Computed values

Formula & Symmetry & Functional & Density-of-states mass md* for holes [m0] & Effective density of states for holes at room temperature [cm⁻³] & ΔE to next VB (same spin) [eV] \\
\hline
triclinic Ni(CO3)(O2) & P1 & r2SCAN+U+rVV10 & 8.3 & 5.9e+20 & 0.14 \\